{"compound": "ordered PtSi0.25Ge0.75", "space_group": "Pm", "method": "PET-OMat-S (machine-learned potential)", "compression modulus [GPa]": 149}
{"compound": "ordered AlP0.25Sb0.25As0.5", "space_group": "Cm", "method": "PBE", "compression modulus [GPa]": 65}
{"compound": "ordered AlP0.25As0.75", "space_group": "Pmm2", "method": "PET-OMAD-S (machine-learned potential)", "compression modulus [GPa]": 71}
{"compound": "Li4BaP2", "space_group": "I41/amd", "method": "PET-MAD-S 1.6 (machine-learned potential)", "compression modulus [GPa]": 29}
{"compound": "ordered HfGe1.5Si0.5N4", "space_group": "R-3m", "method": "SevenNet-l3i5 (machine-learned potential)", "compression modulus [GPa]": 222}
{"compound": "Zr4PtPd3Si2Ge2", "space_group": "Pm", "method": "PET-OMat-S (machine-learned potential)", "compression modulus [GPa]": 155}
{"compound": "ordered In0.5AlGa0.5O3", "space_group": "R3", "method": "MACE-MPA-0+D3(BJ) (machine-learned potential)", "compression modulus [GPa]": 207}
{"compound": "Pb4SeS3", "space_group": "Pm-3m", "method": "PBE", "compression modulus [GPa]": 51}
{"compound": "Al5GaN6", "space_group": "C2/m", "method": "PET-OMAD-S (machine-learned potential)", "compression modulus [GPa]": 256}
{"compound": "ordered Zr0.5Ti0.5Si", "space_group": "P21/m", "method": "PET-OMAD-S (machine-learned potential)", "compression modulus [GPa]": 140}
{"compound": "Li9Bi2Sb", "space_group": "Immm", "method": "PBEsol", "compression modulus [GPa]": 31}
{"compound": "Mo3Al", "space_group": "Immm", "method": "SevenNet-l3i5 (machine-learned potential)", "compression modulus [GPa]": 215}
{"compound": "ordered MgScAl0.5Ga0.5O4", "space_group": "Pm", "method": "MACE-MPA-0 (machine-learned potential)", "compression modulus [GPa]": 160}
{"compound": "PtPdSn8", "space_group": "C222", "method": "PET-OMat-S (machine-learned potential)", "compression modulus [GPa]": 50}
{"compound": "ordered YSc0.5Al0.5N2", "space_group": "R3m", "method": "PBE", "compression modulus [GPa]": 179}
{"compound": "Ba3ZrTiSnO9", "space_group": "Amm2", "method": "rigid-ion Morse (force field)", "compression modulus [GPa]": 165}
{"compound": "Hf2TiC3", "space_group": "Immm", "method": "SevenNet-0 (machine-learned potential)", "compression modulus [GPa]": 254}
{"compound": "InAlO3", "space_group": "Cm", "method": "SevenNet-l3i5 (machine-learned potential)", "compression modulus [GPa]": 158}
{"compound": "ordered TiPtGe0.5Si0.5", "space_group": "R3m", "method": "MACE-MPA-0+D3(BJ) (machine-learned potential)", "compression modulus [GPa]": 185}
{"compound": "CsRb5O6", "space_group": "Imm2", "method": "PBEsol", "compression modulus [GPa]": 28}
{"compound": "In3Al3As2PBi3", "space_group": "Cm", "method": "PET-OMat-S+D3(BJ) (machine-learned potential)", "compression modulus [GPa]": 49}
{"compound": "rocksalt CdSe", "method": "PBE", "compression modulus [GPa]": 61, "measured": "bulk modulus 74 GPa (6-coordinate, high-pressure phase)"}
{"compound": "Cd2P2O7", "space_group": "C2/m", "method": "MACE-MPA-0+D3(BJ) (machine-learned potential)", "compression modulus [GPa]": 105}
{"compound": "RhCo2", "space_group": "P-6m2", "method": "MACE-MPA-0 (machine-learned potential)", "compression modulus [GPa]": 220}